- RbLuS2 [R-3m]: r2SCAN enthalpy of formation -2.10 eV/atom
- Er5Pt3 [P63/mcm, No. 193]: r2SCAN enthalpy of formation -1.14 eV/atom
- O2SSc2 [P-3m1, No. 164]: r2SCAN enthalpy of formation -3.33 eV/atom [observed: O2SSc2 (hexagonal, P63/mmc): formation enthalpy = -1828 kJ/mol (298 K)]
- BiAsO4 [I41/a]: r²SCAN+rVV10 enthalpy of formation -1.50 eV/atom [observed: BiAsO4 (phase not stated): formation enthalpy = -795.21 kJ/mol (298.15 K)]
- As2HgO8Th [I-4, No. 82]: r²SCAN+rVV10 enthalpy of formation -2.00 eV/atom
- CsRuAs [P4/nmm]: PBE enthalpy of formation -0.36 eV/atom
- NbPdS6Ta [Cm, No. 8]: r²SCAN+rVV10 enthalpy of formation -0.97 eV/atom
- B2Np [P6/mmm, No. 191]: PBE enthalpy of formation -0.43 eV/atom
- LaThSiI [P3m1]: r2SCAN enthalpy of formation -0.95 eV/atom
- AsRhTh [Pnma, No. 62]: PBEsol enthalpy of formation -1.19 eV/atom
- åkermanite (Ca2MgO7Si2): r2SCAN enthalpy of formation -3.22 eV/atom [observed: formation enthalpy = -3877.2 kJ/mol, or -3.3487 eV/atom (akermanite, 298 K)]
- Br6Cs2Sb [Fm-3m, No. 225]: vdW-DF-cx enthalpy of formation -1.20 eV/atom [observed: Br6Cs2Sb (I41/amd): formation enthalpy = -268.3 kcal/mol (298 K)]
- AlKNa2O8V2 [P-3m1, No. 164]: r2SCAN enthalpy of formation -2.63 eV/atom
- Na2S3Si [Cmc21, No. 36]: r²SCAN+rVV10 enthalpy of formation -1.15 eV/atom
- In2MgSe4 [R-3m, No. 166]: HSE06+D3 enthalpy of formation -0.88 eV/atom
- Au9Cs2Cu6 [P4/mmm, No. 123]: PBE enthalpy of formation -0.09 eV/atom
- LaTeCl [Pmmn]: r²SCAN+rVV10 enthalpy of formation -2.19 eV/atom
- Li3NpO5 [C2/m, No. 12]: r²SCAN+rVV10 enthalpy of formation -2.40 eV/atom
- BrCl2Gd [Cmcm, No. 63]: r²SCAN+rVV10 enthalpy of formation -2.49 eV/atom
- Ag2ZrI6 [R-3]: r²SCAN+rVV10 enthalpy of formation -0.70 eV/atom
- Cd4KP3 [R-3m, No. 166]: r²SCAN+rVV10 enthalpy of formation -0.29 eV/atom
- MoPRh [Pnma, No. 62]: r2SCAN enthalpy of formation -0.64 eV/atom
- SmVO4 [I41/a]: r2SCAN enthalpy of formation -3.26 eV/atom
- B2ErFe2 [I4/mmm, No. 139]: PBEsol enthalpy of formation -0.51 eV/atom